{"formula": "In2AlP3", "sg": "P-3m1", "xc": "PET-OMat-S (machine-learned potential)", "volume per atom [Å^3/atom]": 19.5}
{"formula": "Cs2TaNbO6", "sg": "Pmm2, No. 25", "case": "(001) biaxial strain, ε∥ = -3.6%, ε⊥ = 0", "xc": "WC", "remark": "doubtful", "hole effective mass (harmonic mean over directions) [m_0]": 1.488}